r²SCAN predicts that aluminum oxyfluoride (AlOF) [Pmmn, No. 59] has a smallest cell that fits Ge(001) within 2% of 145 Å² and a strain at the best simple match to Ge(001) of 10.1 %.

r²SCAN gives NiVTe₂ [P3̄m1, No. 164] a smallest cell that fits Ge(001) within 2% of 48 Å² and a strain at the best simple match to Ge(001) of 8.3 %.